formula	symmetry	method	result
TiMnH7	R3m	PBE	volume 6.1 Å³ per atom
LiMgF3	R-3	PBE0	calculated least direct gap 10.68 eV; density 2.87 g/cm³; energy above competing phases 31 meV/atom
CsNb3S6	P63/mcm	r2SCAN	volume 26.4 Å³ per atom
LiNiTaO4	Imma	r2SCAN+U	formation energy -2.43 eV per atom
Na3LuBr6	P-31c	PBE	formation energy -1.69 eV per atom
TaNiGa	F-43m	PBE	net magnetic moment 0.00 μB per atom
CsInH4	P4/mmm	r2SCAN	volume 16.2 Å³ per atom
Cs3PaO4	Pmm2	r2SCAN	calculated least direct gap 1.24 eV
SrPdIn	Pnma	r2SCAN	volume 24.9 Å³ per atom
Lu2Ti2O5Se2	Cmmm	r2SCAN	net magnetic moment 0.00 μB per atom
RbMn2CuSb2	P4/nmm	r2SCAN	volume 25.7 Å³ per atom
CsPO3	P212121	r2SCAN+rVV10	net magnetic moment 0.00 μB per atom
K2TcO4	I4/mmm	r2SCAN	calculated least direct gap 0.10 eV
Cs2MgSn	Cmcm	r2SCAN	net magnetic moment 0.00 μB per atom
Li2HfS3	Immm	HSE06	calculated band gap 2.00 eV
MnCrO3(OH)	Pm	r2SCAN	largest atomic moment 2.45 μB; magnetisation 0.00 T; lead of parallel spins over the best other order -37 meV per magnetic atom